Calculated properties

formula, space group, method, result
AlSiS, R-3m, r²SCAN+rVV10, field gradient Vzz (Al) -3.11 ×10²¹ V/m²; field gradient's asymmetry (Al) 0.00; quadrupole coupling size (Al) 11.0 MHz; highest NQR line (Al) 3.31 MHz; field gradient Vzz (Si) -0.42 ×10²¹ V/m²; field gradient's asymmetry (Si) 0.00
Ca2Pd12Si7, P-3, r2SCAN meta-GGA, field gradient Vzz (Ca) -0.59 ×10²¹ V/m²; field gradient's asymmetry (Ca) 0.00; quadrupole coupling size (Ca) 0.585 MHz; highest NQR line (Ca) 0.125 MHz
Y8AsP3Te3, R-3m, r²SCAN+rVV10, field gradient Vzz (As) 0.51 ×10²¹ V/m²; field gradient's asymmetry (As) 0.00; quadrupole coupling size (As) 3.87 MHz; highest NQR line (As) 1.94 MHz; field gradient Vzz (P) 0.58 ×10²¹ V/m²; field gradient's asymmetry (P) 0.06
Cu6LuO8, Fm-3m, r2SCAN meta-GGA, field gradient Vzz (Lu) -1.62 ×10²¹ V/m²; field gradient's asymmetry (Lu) 0.00; quadrupole coupling size (Lu) 137 MHz; highest NQR line (Lu) 29.4 MHz; field gradient Vzz (Cu) -0.81 ×10²¹ V/m²; field gradient's asymmetry (Cu) 0.34
BaCsPO4, P21/m, r2SCAN meta-GGA, field gradient Vzz (Cs) 6.37 ×10²¹ V/m²; field gradient's asymmetry (Cs) 0.00; quadrupole coupling size (Cs) 0.528 MHz; highest NQR line (Cs) 0.113 MHz; field gradient Vzz (Ba) -4.76 ×10²¹ V/m²; field gradient's asymmetry (Ba) 0.19
Rb4TeSe, P4/mmm, r²SCAN+rVV10, field gradient Vzz (Rb) 0.89 ×10²¹ V/m²; field gradient's asymmetry (Rb) 0.92; quadrupole coupling size (Rb) 2.87 MHz; highest NQR line (Rb) 1.62 MHz; field gradient Vzz (Te) 2.04 ×10²¹ V/m²; field gradient's asymmetry (Te) 0.00
GaPt6Sr2Ge, C2/m, r2SCAN meta-GGA, field gradient Vzz (Sr) -1.09 ×10²¹ V/m²; field gradient's asymmetry (Sr) 0.75; quadrupole coupling size (Sr) 8.01 MHz; highest NQR line (Sr) 1.27 MHz; field gradient Vzz (Ga) -11.5 ×10²¹ V/m²; field gradient's asymmetry (Ga) 0.17
ULiCsTe3, Cmcm, r²SCAN+rVV10, field gradient Vzz (Cs) 3.85 ×10²¹ V/m²; field gradient's asymmetry (Cs) 0.00; quadrupole coupling size (Cs) 0.320 MHz; highest NQR line (Cs) 0.068 MHz; field gradient Vzz (Li) -0.041 ×10²¹ V/m²; field gradient's asymmetry (Li) 0.87
Co2Y2GeC, Immm, r2SCAN meta-GGA, field gradient Vzz (Y) 6.80 ×10²¹ V/m²; field gradient's asymmetry (Y) 0.78; field gradient Vzz (Co) -4.52 ×10²¹ V/m²; field gradient's asymmetry (Co) 0.22; quadrupole coupling size (Co) 45.9 MHz; highest NQR line (Co) 9.78 MHz
C8H12O2S, P21, r²SCAN+rVV10, field gradient Vzz (S) -1.88 ×10²¹ V/m²; field gradient's asymmetry (S) 0.10; quadrupole coupling size (S) 3.15 MHz; highest NQR line (S) 1.58 MHz
Ru2FeZrC, P4/mmm, r2SCAN meta-GGA, field gradient Vzz (Ru) -5.56 ×10²¹ V/m²; field gradient's asymmetry (Ru) 0.40; quadrupole coupling size (Ru) 61.9 MHz; highest NQR line (Ru) 18.0 MHz; field gradient Vzz (C) 0.01 ×10²¹ V/m²
PdBaO2, Cmcm, r2SCAN meta-GGA, field gradient Vzz (Ba) -20.5 ×10²¹ V/m²; field gradient's asymmetry (Ba) 0.74; quadrupole coupling size (Ba) 117 MHz; highest NQR line (Ba) 63.8 MHz; field gradient Vzz (O) -11.4 ×10²¹ V/m²; field gradient's asymmetry (O) 0.01
VSnMg2O6, P1, r²SCAN+U, field gradient Vzz (Sn) 7.34 ×10²¹ V/m²; field gradient's asymmetry (Sn) 0.25; field gradient Vzz (V) 7.03 ×10²¹ V/m²; field gradient's asymmetry (V) 0.14; quadrupole coupling size (V) 8.84 MHz; highest NQR line (V) 1.89 MHz
HfCoNiCu, Pmmm, r2SCAN meta-GGA, field gradient Vzz (Hf) -1.77 ×10²¹ V/m²; field gradient's asymmetry (Hf) 0.13; quadrupole coupling size (Hf) 144 MHz; highest NQR line (Hf) 30.9 MHz; field gradient Vzz (Co) -4.04 ×10²¹ V/m²; field gradient's asymmetry (Co) 0.04
RbIn2NpBr6, R3, r²SCAN+U, field gradient Vzz (Rb) 1.98 ×10²¹ V/m²; field gradient's asymmetry (Rb) 0.00; quadrupole coupling size (Rb) 6.39 MHz; highest NQR line (Rb) 3.19 MHz
BaCrP2O8, C2/m, r²SCAN+U, field gradient Vzz (Ba) -12.4 ×10²¹ V/m²; field gradient's asymmetry (Ba) 0.22; quadrupole coupling size (Ba) 71.0 MHz; highest NQR line (Ba) 35.8 MHz; field gradient Vzz (Cr) 6.33 ×10²¹ V/m²; field gradient's asymmetry (Cr) 0.93
La6Ru3Bi, P21/m, r2SCAN meta-GGA, field gradient Vzz (Bi) 14.9 ×10²¹ V/m²; field gradient's asymmetry (Bi) 0.67; quadrupole coupling size (Bi) 152 MHz; highest NQR line (Bi) 24.4 MHz
In2Pt4Pd3, C2/m, r2SCAN meta-GGA, field gradient Vzz (In) -2.54 ×10²¹ V/m²; field gradient's asymmetry (In) 0.38; quadrupole coupling size (In) 47.4 MHz; highest NQR line (In) 7.81 MHz
Ti3Mg2YS8, R-3m, r2SCAN meta-GGA, field gradient Vzz (Y) -2.97 ×10²¹ V/m²; field gradient's asymmetry (Y) 0.00; field gradient Vzz (Mg) -0.65 ×10²¹ V/m²; field gradient's asymmetry (Mg) 0.00; quadrupole coupling size (Mg) 3.13 MHz; highest NQR line (Mg) 0.938 MHz
Ga2Fe2S5, P63/mmc, r²SCAN+rVV10, field gradient Vzz (Fe) -3.97 ×10²¹ V/m²; field gradient's asymmetry (Fe) 0.82; field gradient Vzz (Ga) -6.31 ×10²¹ V/m²; field gradient's asymmetry (Ga) 0.02; quadrupole coupling size (Ga) 26.1 MHz; highest NQR line (Ga) 13.0 MHz
ZnB2H8, I4122, r2SCAN meta-GGA, field gradient Vzz (Zn) 1.54 ×10²¹ V/m²; field gradient's asymmetry (Zn) 0.75; quadrupole coupling size (Zn) 4.53 MHz; highest NQR line (Zn) 1.25 MHz; field gradient Vzz (B) 0.96 ×10²¹ V/m²; field gradient's asymmetry (B) 0.42
CoFeCaC2, I-4m2, r2SCAN meta-GGA, field gradient Vzz (Ca) -2.66 ×10²¹ V/m²; field gradient's asymmetry (Ca) 0.00; quadrupole coupling size (Ca) 2.62 MHz; highest NQR line (Ca) 0.562 MHz; field gradient Vzz (Fe) 2.53 ×10²¹ V/m²; field gradient's asymmetry (Fe) 0.00
MoGaMgO4, Imma, r²SCAN+U, field gradient Vzz (Mg) 0.91 ×10²¹ V/m²; field gradient's asymmetry (Mg) 0.21; quadrupole coupling size (Mg) 4.40 MHz; highest NQR line (Mg) 1.31 MHz; field gradient Vzz (Ga) 2.01 ×10²¹ V/m²; field gradient's asymmetry (Ga) 0.06
Cu2BaGeS4, I222, r2SCAN meta-GGA, field gradient Vzz (S) 12.9 ×10²¹ V/m²; field gradient's asymmetry (S) 0.50; quadrupole coupling size (S) 21.6 MHz; highest NQR line (S) 11.2 MHz